{"compound": "In3Hf5", "space_group": "Cmmm, #65", "system": "neutral boron interstitial, supercell size: 32 atoms, chemical potential limit: Hf-rich", "method": "r2SCAN meta-GGA", "defect formation energy [eV]": -0.65}
{"compound": "AlNiRuTi", "space_group": "F-43m, #216", "system": "neutral antisite aluminum on the titanium sublattice, 32-atom host supercell, chemical potentials taken from the elemental phases", "method": "LAK", "remark": "doubtful: it includes the strain energy of another functional's geometry", "defect formation energy [eV]": -0.09}
{"compound": "Ni2Pt3Ba", "space_group": "P6/mmm, #191", "system": "neutral barium vacancy defect, 36-atom host supercell, chemical potentials taken from the elemental phases", "method": "SOGGA11", "remark": "doubtful: it includes the strain energy of another functional's geometry", "defect formation energy [eV]": 4.26}
{"compound": "BaHBr2", "space_group": "P2/m, #10", "system": "neutral bromine vacancy defect (14-fold site), 32-atom host supercell, chemical potentials taken from the elemental phases", "method": "DFT-LDA", "remark": "doubtful: it includes the strain energy of another functional's geometry", "defect formation energy [eV]": 4.47}
{"compound": "In5RhYb", "space_group": "P4/mmm, #123", "system": "neutral rhodium vacancy defect, 28-atom host supercell, chemical potentials taken from the elemental phases", "method": "r²SCAN+SOC", "remark": "doubtful: it includes the strain energy of another functional's geometry", "defect formation energy [eV]": 1.87}
{"compound": "ZrS2I2", "space_group": "C2/m, #12", "system": "neutral zirconium vacancy defect, 30-atom host supercell, chemical potentials taken from the elemental phases", "method": "DFT-LDA", "remark": "doubtful: it includes the strain energy of another functional's geometry", "defect formation energy [eV]": 6.88}
{"compound": "InGaAlP3", "space_group": "P21", "system": "neutral Ga vacancy, 24-atom cell, from the pure elements", "method": "MACE-MPA-0+D3(BJ) (machine-learned potential)", "defect formation energy [eV]": 3.44}
{"compound": "GaBa", "space_group": "P6_3/mmc, #194", "system": "neutral antisite gallium on the barium sublattice, supercell size: 24 atoms, chemical potential limit: Ba-rich", "method": "optB88-vdW", "remark": "doubtful: it includes the strain energy of another functional's geometry", "defect formation energy [eV]": 0.46}